formula; case; functional; remark; result
slab model of the tetragonal HfO₂ (001) surface (P42/nmc, free-standing, 4 cation layers); orientation given for a 3.6 × 3.6 × 5.2 Å bulk cell, top and bottom each with 2 × (O exchanged for 2 F) per 25 Å²; r²SCAN+rVV10; "not checked against measurements; the film left that phase as it relaxed, and what it became depends on the search"; "mean surface M–(μ_2-F) bond distance 2.12 Å; average net atomic charge (Bader) of surface fluorine with 2 cation neighbors -0.73 e"
substrate-free Hf₀.₅Zr₀.₅O₂ film with a thickness of 5 cation layers, cut parallel to the (111) plane of the polar Pca21 crystal; P along c, Hf and Zr ordered on alternate planes, F⁻ adsorption on the positive side and F-for-O substitution on the negative side, 2 of each per 45 Å²; r²SCAN+rVV10; "not checked against measurements; it may have no barrier to the lower form; only metastable"; "average bond length of 2-fold coordinated F at the negative polar surface 2.17 Å; mean Bader charge on F atoms coordinated to 2 cations on the negatively poled surface -0.78 e; average bond length of 3-fold coordinated F at the negative polar surface 2.26 Å; mean Bader charge on F atoms coordinated to 3 cations on the negatively poled surface -0.81 e; average bond length of 2-fold coordinated O at the negative polar surface 1.98 Å; mean Bader charge on O atoms coordinated to 2 cations on the negatively poled surface -1.25 e"
a free-standing (111) film of 8 cation layers cut from polar orthorhombic (Pca21) ZrO2; polar axis c, with 1 × (F⁻ added on the positive face and O replaced by F on the negative face) per 46 Å² cell; r²SCAN+rVV10; not checked against measurements; "average bond length of 2-fold coordinated F at the negative polar surface 2.19 Å; mean Bader charge on F atoms coordinated to 2 cations on the negatively poled surface -0.79 e; average bond length of 2-fold coordinated O at the negative polar surface 2.00 Å; mean Bader charge on O atoms coordinated to 2 cations on the negatively poled surface -1.27 e; average bond length of 3-fold coordinated O at the negative polar surface 2.16 Å; mean Bader charge on O atoms coordinated to 3 cations on the negatively poled surface -1.33 e"